Calculated properties

Formula, Symmetry, Case, Theory, Remark, Result
Zn(C2H5)(acac) adsorbed on Mo(110), -, acac: acetylacetonate, rev-vdW-DF2, "this method missed its lab check; some starts fell apart, so it may be short-lived", "chemisorption or physisorption energy (negative if bound) -3.52 eV; ΔE_f [Zn(s), CH4(g), H2O(g), H2(g) reference] 3.45 eV"
gaseous SbF2, -, name: antimony difluoride, CCSD(T)//ωB97X-D3(BJ), not checked against measurements, VIE 8.69 eV; adiabatic ionisation energy 8.59 eV; E(neutral) − E(anion) with both at the neutral equilibrium geometry 1.24 eV; EA_adiab 1.40 eV; E(neutral) − E(anion) at the anion's equilibrium geometry 1.52 eV
hexagonal InP, P63mc, (0001) I2 intrinsic stacking fault, PBEsol on r2SCAN geometries, -, planar fault energy -21.9 mJ/m²
gas-phase ion-pair formation e⁻ + CF3CH=CHF → CF3⁻ + CHF=CH⁺ (rearranged) + e⁻, -, "parent molecule: (E)-1,3,3,3-tetrafluoropropene", CCSD(T)//ωB97X-D3(BJ), not checked against measurements, "E_th (thermochemical, 0 K) 11.73 eV"
clean (100) surface of TiN, -, "reaction [CH3S]* + Ru(tmm)(CO)3 → [CH3S]Ru(tmm)(CO)2* + CO (Ru(tmm)(CO)3 = tricarbonyl(trimethylenemethane)ruthenium) at a full inhibitor layer of methanethiol (bound by MeSH → CH3S* + ½ H2; 6.2 per nm²), supercell area 1.78 nm², p_gas = 10 Pa", transition-state theory on r2SCAN+rVV10, not checked against measurements; an unconfirmed saddle; its electronic state is in doubt; with estimated vibrations, "lg(r_net / s⁻¹) per site, competing pathways excluded, T = 150 °C -19.9; lg(r_net / s⁻¹) per site, competing pathways excluded, T = 250 °C -16.6; lg(r_net / s⁻¹) per site, competing pathways excluded, T = 350 °C -14.3"
wurtzite ZnO, P63mc, "vacancy–N complex (V_Zn–N_O), charge 0, spin 1/2, about C1 symmetry, nucleus: O with 4 Zn at 1.92 to 1.99 Å, 2.79 Å from the atom with the most spin", r2SCAN on HSE06 geometries, this charge is never the stable one, eQV_zz/h at the ¹⁷O nucleus -0.97 MHz; net spin within the atom's Voronoi cell 0.015 electrons
reaction [VO2(H2O)4]⁺ + C3H4O4 ⇌ [VO2(C3H4O4)(H2O)3]⁺ + H2O in aqueous solution, -, "ligand, in any protonation state: malonate", DLPNO-CCSD(T)/CBS//B3LYP-D4 plus ωB97M-V/SMD solvation with no outer waters, "not checked against measurements, and ωB97M-V/SMD's mean absolute error on binding constants is 8.1 log units", log K at 25 °C -1.7
amorphous InGaZnO4 of low density (4.75 g/cm³), -, "O atom (neighbours Ga at 1.84 Å (which has 4 O), Ga at 1.89 Å (4 O), In at 2.25 Å (4 O), Zn at 2.44 Å (4 O); 2.61 Å from the defect) at an O vacancy holding two H (charge 0; as two H on metals; the missing O was bonded to 2 In and 1 Zn; nearest metals In at 2.1 Å, In at 2.5 Å, Zn at 2.5 Å, Zn at 2.6 Å and Zn at 3.7 Å)", DFT-r2SCAN, such values missed their lab check; a learned potential made the glass, electric quadrupole coupling constant C_Q of the O-17 nucleus 4.15 MHz; asymmetry parameter of the nuclear quadrupole interaction 0.84
"Ga–Te pair (neutral atoms, isolated)", -, "lowest electronic state found, classical scattering, repulsive part of the potential, vs. center-of-mass energy", scalar-relativistic ωB97M-V, not checked against measurements, momentum-transport cross section for collisions at 100 eV 4.56 Å²; momentum-transport cross section for collisions at 300 eV 2.92 Å²; momentum-transport cross section for collisions at 1000 eV 1.64 Å²; momentum-transport cross section for collisions at 3000 eV 0.858 Å²
Ru(0001) with a quarter monolayer of atomic oxygen adsorbed at hcp hollows in a (2×2) arrangement, -, "surface Ru atom (bonded to H, O and 9 Ru, and to C of the adsorbate; 1.0 Å below the adsorbate-free surface's top heavy atom) beside the adsorbed product of the step Pt(MeCp)Me3 → C9H15Pt* + H* (Pt(MeCp)Me3 dissociates at a C-H bond of the ring's methyl), adsorption density 0.99 nm⁻²", r2SCAN ΔSCF on r2SCAN+rVV10 geometries, "its lab check passed, but had no case like this; the product may have lower forms", "Ru 3d5/2 BE (vs. E_F, one-point calibration to experiment) 280.11 eV; ΔE_B(Ru 3d5/2) relative to the substrate line 0.12 eV; initial-state Ru 3d5/2 chemical shift referenced to the substrate signal 0.15 eV; Ru 3d5/2 XPS shift due to final-state effects, measured from the substrate's own peak -0.03 eV"
gaseous BMe2(StBu), -, name: (tert-butanethiolato)dimethylborane, r2SCAN-D4//ωB97X-D3(BJ), not checked against measurements, VIE 8.97 eV; adiabatic ionisation energy 8.34 eV
"bare NiSi(010), in the setting Pnma, whose b is the shortest axis", -, "surface Si atom (bonded to 4 Ni and Si, and to Cl of the adsorbate; level with the adsorbate-free surface's top heavy atom) beside intact adsorbed BCl3, coverage 0.89 per nm²", r2SCAN on r2SCAN+rVV10 geometries, "the thin slab distorts; the surface is metastable, as it has a lower form; at best metastable, as a reacted form is lower", "atoms-in-molecules (AIM) charge on Si in the ground state 0.69 e; Si Bader charge (core-hole state, incl. hole charge) -0.08 e"
"bare Si0.5Ge0.5(100), with buckled dimers (p(2×2)) versus amorphous SiO2 with 4.1 OH per nm²", -, "initial uptake of SiCl4 with no inhibitor, at 10 Pa precursor", transition-state theory on rev-vdW-DF2//r2SCAN+rVV10 (no better than guessing on published processes), "this method missed its lab check on sticking probabilities; first steps on ideal surfaces, not a film's selectivity; one patch of a glass that a learned potential made; the limits are for a further step that takes 1 s or no time; the reference surface relaxed to a lower form; the slab has a lower form; this approach missed its lab check on selectivity; uptake on bare SiGe is rough", low end of the range for log10 of the rate of uptake on bare SiGe normalised to that on SiO2 at 500 °C 3.4; low end of the range for log10 of the rate of uptake on bare SiGe normalised to that on SiO2 at 600 °C 1.8; upper bound on log10 of the uptake rate ratio of bare SiGe to SiO2 at 500 °C 4.9; upper bound on log10 of the uptake rate ratio of bare SiGe to SiO2 at 600 °C 4.6
bare Cu(111), -, "tetrakis(dimethylamido)hafnium adsorbed on a full inhibitor layer of diethyl sulfide (bound by Et2S → C4H9S* + ½ H2; 2.7 per nm²), less one molecule per cell,, 1.48 nm² cell", r2SCAN+rVV10, not checked against measurements, E_ads of the molecule (negative = bound) -1.04 eV
amorphous phase of In-Ga-Zn-O with 5:1:3 cation stoichiometry, -, "O atom (bonded to 1 Ga and 2 Zn; 2.67 Å from the defect) at an O vacancy holding two H (charge 0; as two H on metals; the missing O was bonded to 2 In and 1 Zn; nearest metals In at 2.1 Å, In at 2.1 Å, Zn at 2.2 Å, In at 3.2 Å and Zn at 3.2 Å)", DFT-r2SCAN, not checked against measurements; a learned potential made the glass; with the core hole its sign may differ, "initial-state contribution to the O 1s binding energy shift from the average over O atoms in the defect-free film 0.39 eV; initial-state contribution to the O 1s binding energy shift, referenced to the same atom with no defect present -0.29 eV"
"β-Si3N4(0001) (6.0 NH2/nm², 6.0 NH/nm²)", -, "surface N atom (bonded to 2 H and N; 0.6 Å below the adsorbate-free surface's top heavy atom) beside reacted XeF2 (split into Xe (with no bond to the surface), F (with no bond to the surface) and F (on Si)), adsorption density 0.67 nm⁻²", r2SCAN ΔSCF on r2SCAN+rVV10 geometries, "its lab check passed, but had no case like this; other products may be lower", "nitrogen 1s ionisation energy referred to the adsorbate-free surface's vacuum level after calibration against a single measured line 404.43 eV; ΔE_B(N 1s) relative to the substrate line 4.01 eV; initial-state N 1s chemical shift referenced to the substrate signal 3.24 eV; N 1s XPS shift due to final-state effects, measured from the substrate's own peak 0.77 eV"
*Rh(C2H5)F5 → *Rh(C2H4)F5 + *H over Rh(111), -, -, RPBE//rev-vdW-DF2, further bonds break past the saddle, energy barrier for the surface reaction from the adsorbed initial state 1.27 eV
an extra Mo atom in amorphous TaN, -, "relaxed from the largest voids, mean over sites", DFT-r2SCAN, not checked against measurements; a learned potential made the glass; the glass settled further at some sites, solution energy referenced to bulk Mo 0.95 eV
reaction Co(tmeda)* → Co(CH3N(CH2)CH2CH2N(CH3)CH3)* + H* on Al/Co-terminated CoAl(110), -, tmeda: tetramethylethylenediamine, r2SCAN+rVV10//rev-vdW-DF2, this method puts whole depositions too far uphill; the energy of spin polarization is rev-vdW-DF2's; the slab's lower magnetic state isn't used, reaction energy for separately adsorbed reactants and products -0.21 eV
amorphous indium zinc oxide with an atomic In:Zn ratio of 1:3, -, "In atom (bonded to 6 O; 3.65 Å from the defect) at an O vacancy holding one H (charge -1; as H on metal; the missing O was bonded to 2 In and 2 Zn; nearest metals Zn at 1.8 Å, In at 2.0 Å, In at 2.3 Å, Zn at 2.4 Å and Zn at 3.3 Å)", DFT-r2SCAN, "such values missed their lab check, which had only other elements; a learned potential made the glass; it may ionize in a larger cell; metals trap two of the electrons, and in HSE06 such forms are almost never as stable as charge +1", ¹¹⁵In NQCC (C_Q) 112 MHz; asymmetry parameter of the nuclear quadrupole interaction 0.81
P21/c monoclinic phase of ZrO2 with Sc dopants on 6.25% of cation sites and Nb co-dopants on 6.25%, -, "σ = 0, single SQS configuration, Zr28Sc2Nb2O64", DFT-PBEsol, not checked against measurements, smallest pseudocubic lattice constant 5.111 Å; intermediate pseudocubic lattice constant 5.195 Å; long-axis lattice parameter of the pseudocubic cell 5.282 Å
gaseous InFBr2, -, -, ωB97M-V//r2SCAN+rVV10, only r2SCAN+rVV10 has a lab check's verdict, "E(dimer) − 2E(monomer), per dimer -2.05 eV"
the gas-phase dissociative electron attachment e⁻ + AsO(OH)2 → As(OH)2 + O⁻, -, -, CCSD(T)//ωB97X-D3(BJ), not checked against measurements, "E_th (thermochemical, 0 K) 2.25 eV"
monoclinic HfO2, P21/c, "interstitial Ag, net spin 1 μB at charge 0 and 0 μB at charge -1", HISS, one charge is never the lowest (negative U); the host also self-traps holes; such values missed their lab check, vertical emission energy for radiative capture of a hole by the defect in charge state -1 3.80 eV; vertical photoionisation energy for hole release from charge state 0 6.50 eV